Calculated properties

clean amorphous InGaZnO4, O atom (bonded to C, and to Zn of the surface; accepting an H bond from O) of intact adsorbed hexafluoroacetylacetone (enol), adsorbed at a surface density of 0.86 × 10¹⁴ per cm²
functional: PBEsol ΔSCF on r²SCAN+rVV10 geometries
remark: its lab check passed, but had no case like this; one small patch, and a learned potential made the glass; at best metastable, as a reacted form is lower; a bond of the surface opens
O 1s core-level binding energy (CLBE, from the surface's pre-adsorption vacuum level, aligned to one measured peak): 538.02 eV
O 1s core-level shift with respect to the substrate line: 1.93 eV

amorphous mixed oxide of indium, gallium and zinc in the atomic proportions 2:1:1, O atom (bonded to 2 In and 2 Zn at 1.91 to 2.28 Å), defect-free quenched configuration #1
functional: HSE06 on r²SCAN geometries
remark: such values missed their lab check; a learned potential made the glass; the sign means little, as η is near 1
¹⁷O quadrupole coupling constant (C_Q): -2.28 MHz

5-layer stack of BN in Ab Bc Ab Bc Ca stacking, atomic planes listed from the bottom, A/B/C for anions and a/b/c for cations
functional: optB86b-vdW
remark: not checked against measurements
change in average atomic-site electrostatic potential from layer 1 to layer 2 (numbered from the bottom up): 156.8 mV
change in average atomic-site electrostatic potential from layer 2 to layer 3 (numbered from the bottom up): -133.2 mV
change in average atomic-site electrostatic potential from layer 3 to layer 4 (numbered from the bottom up): 139.4 mV
change in average atomic-site electrostatic potential from layer 4 to layer 5 (numbered from the bottom up): 117.8 mV

amorphous In-Ga mixed oxide with a molar In-to-Ga ratio of 1:5, O atom (bonded to 3 Ga; 2.77 Å from the defect) at an O vacancy (charge +2; the missing O was bonded to 3 Ga; nearest metals Ga at 2.0 Å, Ga at 2.1 Å, Ga at 2.5 Å, In at 3.0 Å and Ga at 3.3 Å)
functional: r2SCAN meta-GGA
remark: not checked against measurements; a learned potential made the glass; without the cell's charged background, about 0.2 eV higher per unit of positive charge; with the core hole its sign may differ
initial-state ΔBE(O 1s) vs. the O mean in the defect-free film: 0.40 eV
O 1s BE shift (initial state only, same atom, defective minus pristine): 0.36 eV

monoclinic HfO2 (P2_1/c), (Sn_Hf–V_O) defect complex, charge -1, spin 1/2, on the O site with 3 Hf at a mean 2.08 Å, about C1 symmetry, nucleus: Hf with 6 O at 2.03 to 2.24 Å, 3.0 Å from the atom with the most spin
functional: PBEsol on HSE06 geometries
remark: the isotropic part lacks core polarization
Hf-177 isotropic HFCC: 49.6 MHz
axial part (A∥ − A_iso)/2 of the ¹⁷⁷Hf hyperfine tensor: 7.76 MHz

single gas-phase pair of neutral V and La atoms, zero of energy at infinitely separated atoms, lowest electronic state obtained
functional: scalar-relativistic MP2
remark: not checked against measurements; less sure, as one determinant describes the pair poorly; far from CCSD(T), as second order isn't enough
E_int at R = 1.8 Å: -1.172 eV

gaseous Ir(chd), name: (1,3-cyclohexadiene)iridium
functional: binary-encounter-Bethe (BEB) theory on Hartree-Fock orbitals with an ωB97M-V threshold
remark: not checked against measurements; Hartree-Fock's electronic state may differ from DFT's
50 eV total electron ionisation (EI) cross-section: 19.6 Å²
70 eV total electron ionisation (EI) cross-section: 20.5 Å²
100 eV total electron ionisation (EI) cross-section: 19.9 Å²
200 eV total electron ionisation (EI) cross-section: 15.7 Å²
500 eV total electron ionisation (EI) cross-section: 9.22 Å²
1000 eV total electron ionisation (EI) cross-section: 5.59 Å²

one hydrogen atom introduced into the amorphous Ti35Al15N50 structure, multi-cell average, minimum-energy site
functional: r2SCAN meta-GGA
remark: a learned potential made the glass
distance from H to the nearest host atom: 1.81 Å
coordination number of H: 3.3

ordered In0.125Al0.875N (Cm), point defect Cr_In, alloy with an ordered atomic arrangement
functional: HSE06 hybrid DFT
remark: less sure for a partly filled d or f shell; the host's gap may be too narrow; this method missed its lab check
(+/0) level relative to the valence band maximum: 2.52 eV
(+/0) level's depth below the conduction band minimum: 2.03 eV
(0/-) level relative to the valence band maximum: 3.55 eV
(0/-) level's depth below the conduction band minimum: 1.00 eV

amorphous In-Zn mixed oxide with a molar In-to-Zn ratio of 2:1, O atom (of those within 4 Å) whose 1s level changes most at an O vacancy holding one H (charge +1)
functional: LAK ΔSCF on r²SCAN geometries
remark: not checked against measurements; a learned potential made the glass; without the cell's charged background, about 0.2 eV higher per unit of positive charge; some sites include a lasting rearrangement of the glass
avg. ΔBE(O 1s) (6 sites, vs. mean O BE of the defect-free film): 0.11 eV
XPS binding-energy shift of O 1s from the oxygen average in the defect-free film (lowest value among 6 sites): -0.27 eV
O 1s core-level binding energy shift relative to the O average in the defect-free film (maximum over 6 sites): 0.58 eV

AlN(0001) with adsorbed H, reaction GaH(g) + H* → GaH2* (insertion in a surface bond) at a surface Al atom, H coverage of 3/4 monolayer, surface supercell of 1.00 nm²
functional: ωB97M-V//r²SCAN+rVV10
remark: not checked against measurements
barrier height referenced to the adsorbed state: 1.46 eV
ΔE‡ measured from the infinitely separated reactants: -1.15 eV
backward reaction barrier: 1.45 eV

anatase TiO2 with 1 Ti replaced by Hf in a supercell of 8 formula units, (101)-oriented film under -2% biaxial strain, space group Cm
functional: r²SCAN+rVV10
remark: not checked against measurements
average Ti–ligand bond length: 1.937 angstrom
minimum Ti bond distance d_min: 1.868 angstrom
effective CN of Ti atoms: 5.9
largest titanium shift from the ideal position: 0.12 angstrom
average Hf–ligand bond length: 2.039 angstrom
minimum Hf bond distance d_min: 2.003 angstrom

cubic GaAs, point defect Gd_Ga, neutral, defect concentration 1 × 10²⁰ cm⁻³
functional: PBEsol (partly with r²SCAN force constants) + T-matrix and Boltzmann transport
remark: the same calculation in r2SCAN missed its lab check; from a small supercell, whose images affect the defect strongly
200 K lattice thermal conductivity: 22.0 W/m·K
400 K lattice thermal conductivity: 12.9 W/m·K
600 K lattice thermal conductivity: 9.16 W/m·K

amorphous mixed oxide of indium, gallium and zinc in the atomic proportions 3:1:2, O vacancy holding one H (charge 0; as H on metal; the missing O was bonded to 3 In and 1 Ga; nearest metals In at 2.0 Å, Ga at 2.1 Å, In at 2.2 Å, In at 2.3 Å and Zn at 3.2 Å)
functional: HSE06 hybrid DFT
remark: not checked against measurements; a learned potential made the glass; it may ionize in a larger cell
energy relative to the average of the states with one more and one fewer electron (positive means this form is never stable): 0.46 eV

interstitial As at the Σ19 (331)[1-10] symmetric tilt grain boundary in diamond-cubic Si, most stable interstitial site, charge 0, one solute atom per 0.97 nm²
functional: r2SCAN meta-GGA
remark: not checked against measurements
segregation energy relative to an interstitial site in bulk Si (negative = favorable segregation): -2.00 eV

corundum (Al2O3), point defect Ir_i, net magnetization 0 μB (q = -1), 1 μB (q = -2)
functional: DD-r²SCAN
remark: the same atoms are lower as another defect; such values missed their lab check
reorganisation energy λ for q = -1, starting at the q = -2 equilibrium geometry: 2.89 eV

rhombohedral InSe, point defect Cl_i, atoms exchanged with reservoirs of the pure elements
functional: rev-vdW-DF2 with HSE06 band edges
remark: a lower state may be missing; not converged with the cell's size; not checked against measurements
ΔH_f (E_F = E_VBM + E_g/2): -1.02 eV
thermodynamically stable charge state at E_F = E_VBM + E_g/2: 1 e

4H-SiC (P63mc), O on C's site next to O on C's site, 4H polytype, charge 0, C1 symmetry
functional: PBEsol at r²SCAN's lattice
average O–Si bond length (2 bonds) for the defect O atom closer to its nearest Si: 1.708 angstrom
average distance to 2 neighbouring Si atoms from the defect O whose closest Si is further away: 1.808 angstrom

clean (001)-oriented C54 TiSi2 surface, C atom (bonded to 2 O and C, and to Si of the surface) of intact adsorbed EtCOOH, adsorbed at a surface density of 0.64 × 10¹⁴ per cm²
functional: RPBE ΔSCF on r²SCAN+rVV10 geometries
remark: not checked against measurements; the thin slab distorts; the surface is metastable, as it has a lower form; a bond of the surface opens
C 1s binding energy shift relative to C bonded to 2 O and C in gas-phase propionic acid, after adding the work function of the adsorbate-free surface: -3.89 eV

polar orthorhombic (Pca21) ZrO2 with Be on 3.12% of the cation sites and compensating vacancies on 1.56% of the O sites, (001) film at 0% biaxial strain, one quasi-random Zr31BeO63 cell, single domain, axis 1 the long one and 3 along the polarization as counted from fluorite
functional: r²SCAN+rVV10
remark: not checked against measurements
elastic tensor component C11: 345 GPa
elastic tensor component C22: 359 GPa
elastic tensor component C33: 343 GPa
elastic tensor component C23: 109 GPa
elastic tensor component C13: 109 GPa
elastic tensor component C12: 140 GPa

MoP (P-6m2), freestanding 1.2-nm-diameter nanowire oriented along the [10-10] direction, 44 atoms per unit cell, composition Mo22P22, T = 300 K, transport along the wire axis
functional: PBEsol on rescaled r²SCAN geometries
remark: not checked against measurements; functionals differ widely on its moments; the k-mesh may miscount a channel
ballistic conductance for a Fermi level shift of -0.2 eV: 4.38 G₀
ballistic conductance for a Fermi level shift of -0.1 eV: 3.98 G₀
ballistic conductance for a Fermi level shift of +0.1 eV: 3.32 G₀
ballistic conductance for a Fermi level shift of +0.2 eV: 3.11 G₀

gas-phase dissociative ionization e⁻ + acac → CH3CCHC(O)CH3 + O⁺ + 2 e⁻, parent molecule: the neutral radical of the acetylacetonato ligand
functional: ωB97M-V//ωB97X-D3(BJ)
remark: not checked against measurements; unsure, as CCSD(T) disagrees
thermochemical reaction threshold ΔE(0 K): 19.31 eV

Si0.5Ge0.5(100)-(2×1), with one F on each dimer atom, etch step (*Ge)SiF3 + F(g) → *Ge• + SiF4(g) (F• breaking the last Si-Ge back bond, from the Si side; once the site has reacted with 2 F2), at a site where one Si atom starts bonded to F at 1.56, F at 1.59, F at 1.59, Ge at 2.36 Å, 1.22 nm² cell
functional: rev-vdW-DF2//r²SCAN+rVV10
remark: not checked against measurements; one random arrangement of the alloy
energy of reaction between the separated reactants and the separated products: -4.60 eV

reaction of Rh(CH2CHCH2)3 with Si2H6 to form Rh(CH2CHCH2)2(SiH3) and SiH3CH2CHCH2 in the gas phase
functional: transition-state theory with Eckart tunneling on ωB97M-V//ωB97X-D3(BJ)
remark: not checked against measurements
log10 k_HPL at 100 °C (k in cm³/molecule/s): -21.1
log10 k_HPL at 200 °C (k in cm³/molecule/s): -19.9
log10 k_HPL at 300 °C (k in cm³/molecule/s): -19.1
log10 k_HPL at 400 °C (k in cm³/molecule/s): -18.5